Computed values

Calculations on a Ti atom (bonded to 2 C at 2.19 to 2.21 Å, 3 Al at 2.64 to 2.93 Å and 1 Hf at 3.23 Å; bonded to the added C; in the electrode's outer plane) at C on O's site (1.5 Å outside the electrode's outer plane) in a stack of monoclinic HfO2(001) film with Ti3AlC(001) top and bottom electrodes with r2SCAN ΔSCF (remark: atoms' shifts narrowly missed their lab check; one small model of the interface; atoms move off their sites; the stack's own moments are left out) yield a Ti 2p BE shift vs. the same atom without the defect of -0.23 eV.

Calculations on the Ga_Hf–Ti_Hf pair in HZO (HfZrO4) [Pc, No. 7] (polar orthorhombic phase, Hf and Zr in alternate (001) planes, charge -1, atom: Ti with 7 O at 1.80 to 2.46 Å, part of the defect) with PBEsol ΔSCF on r2SCAN geometries (remark: such values missed their lab check, which had only other elements) yield a Ti 2p core-level binding energy shift relative to substitutional Ti on the Hf site in charge state 0 of -0.36 eV.